Task: estimate the r2SCAN result for ScPd6Si4 (P-6m2).
Answer: density of states at the Fermi energy 0.36 per eV per atom

Task: estimate the r2SCAN result for orthorhombic Sn<sub>3</sub>V<sub>12</sub>W (Pmmm).
Answer: density of states at the Fermi energy 1.04 per eV per atom

Task: estimate the r2SCAN result for Na3CeCr2Se6 (C2/m).
Answer: density of states at the Fermi energy 0.27 per eV per atom

Q: What does r2SCAN give for TaWMoMn (F-43m)?
A: The density of states at the Fermi energy is 0.31 per eV per atom.

Q: What does r2SCAN give for monoclinic CuNiZr<sub>2</sub> (Pm)?
A: The density of states at the Fermi energy is 0.82 per eV per atom.

Q: What does r²SCAN+rVV10 give for Cs3Pu3SbS8 (R-3m)?
A: The density of states at the Fermi energy is 0.62 per eV per atom.

Q: What does r2SCAN give for orthorhombic BNiTi (Cmcm)?
A: The density of states at the Fermi energy is 0.57 per eV per atom.

Task: estimate the r2SCAN result for Mg2HfFeRh4 (P4/mmm).
Answer: density of states at the Fermi energy 0.19 per eV per atom

Task: estimate the r2SCAN result for FeNiGe (P63/mmc).
Answer: density of states at the Fermi energy 0.47 per eV per atom

Q: What does r2SCAN give for MgZr2 (I4/mmm)?
A: The density of states at the Fermi energy is 0.77 per eV per atom.

Q: What does r2SCAN give for orthorhombic AgLa<sub>2</sub>Si (Amm2)?
A: The density of states at the Fermi energy is 0.64 per eV per atom.

Q: What does r2SCAN give for monoclinic Pd<sub>2</sub>SnY (P2<sub>1</sub>/m)?
A: The density of states at the Fermi energy is 0.42 per eV per atom.